{"formula": "Rb2TlInTe2 (rubidium thallium indium telluride)", "sg": "Pm", "xc": "DFT-LDA", "V/N [Å3/atom]": 38.4}
{"formula": "intermetallic YbNi4Cd", "sg": "F-43m", "case": "ε_biax = -3% in the (111) plane", "xc": "OFR2", "near-Fermi-level density of states (DOS, window half-width ≈ 0.2 eV) [states/eV per atom]": 1.107, "strain energy Es [meV atom⁻¹]": 23.29, "mean in-plane stress (negative in compression) [GPa]": -9.325}
{"formula": "zirconium diselenide (ZrSe2)", "sg": "R3m", "case": "using the MoSe2 cell parameters", "xc": "vdW-DF2", "frequency of the lowest Γ-point optical mode (negative values denote imaginary frequencies) [1/cm]": 78.94}
{"formula": "Zn2Cd2S3Te", "sg": "R3m", "xc": "B3PW91", "computed bandgap [eV]": 0.86}
{"formula": "intermetallic Au7Pt", "sg": "Fm-3m", "xc": "HSEsol", "computed bandgap [eV]": 0.00}
{"formula": "intermetallic Sc3RuPt2", "sg": "P4/mmm", "xc": "DFT (PBEsol)", "near-Fermi-level density of states (DOS, window half-width ≈ 0.2 eV) [states/eV per atom]": 0.369, "Hill-averaged shear modulus GH [GPa]": 58.67, "Young's modulus (Voigt–Reuss–Hill average) [GPa]": 156.6, "elastic stiffness coefficient c11 [GPa]": 220.4, "elastic stiffness coefficient c12 [GPa]": 143.0, "elastic stiffness coefficient c13 [GPa]": 111.1}
{"formula": "AlGa3N2Sb2", "sg": "Cmm2", "xc": "r2SCAN meta-GGA", "density [g/cc]": 5.680, "mean NN distance [Å]": 2.140, "lattice parameter along the a axis [Å]": 6.574, "b lattice parameter [Å]": 8.000, "cell length c [Å]": 5.644, "average distance from Sb to its 4 nearest neighbors [Å]": 2.682}
{"formula": "intermetallic Ti2NiAl3", "sg": "R-3m", "xc": "PBEsol+SOC", "computed bandgap [eV]": 0.00}
{"formula": "Ag2BiGaTe4 (silver bismuth gallium telluride)", "sg": "I-4", "xc": "r2SCAN meta-GGA", "frequency of the lowest Γ-point optical mode (negative values denote imaginary frequencies) [1/cm]": 22.75, "average electronic part of the relative permittivity": 10.62, "long-wavelength index of refraction (isotropic average)": 3.259}
{"formula": "WRb3O3F3", "sg": "R3", "xc": "DFT (PBEsol)", "computed lowest direct bandgap [eV]": 4.559}
{"formula": "Al2Cu2SeSTe2", "sg": "C2", "case": "+3% strain along the [010] axis, no transverse cell relaxation", "xc": "HSE06 hybrid DFT", "computed bandgap [eV]": 1.77}
{"formula": "MgNbPt2", "sg": "P4/mmm", "xc": "DFT (PBEsol)", "formation enthalpy [eV atom⁻¹]": -0.76}
{"formula": "ZrRuNiGa", "sg": "F-43m", "xc": "optB88-vdW", "near-Fermi-level density of states (DOS, window half-width ≈ 0.2 eV) [states/eV per atom]": 0.730, "mean Fermi speed [10⁵ m/s]": 3.477}
{"formula": "LiRhSe2", "sg": "R3m", "xc": "HSE06 hybrid DFT", "computed lowest direct bandgap [eV]": 2.061}
{"formula": "Ru3ZnGa2", "sg": "P4/mmm", "xc": "PET-OMat-S (machine-learned potential)", "Hill-averaged shear modulus GH [GPa]": 76.31, "Young's modulus (Voigt–Reuss–Hill average) [GPa]": 201.7, "elastic stiffness coefficient c11 [GPa]": 252.8, "elastic stiffness coefficient c12 [GPa]": 159.9, "elastic stiffness coefficient c13 [GPa]": 155.5, "elastic stiffness coefficient c33 [GPa]": 245.9}
{"formula": "MgMo4AlC2 (magnesium molybdenum aluminum carbide)", "sg": "P-6m2", "xc": "r²SCAN+SOC", "near-Fermi-level density of states (DOS, window half-width ≈ 0.2 eV) [states/eV per atom]": 0.522}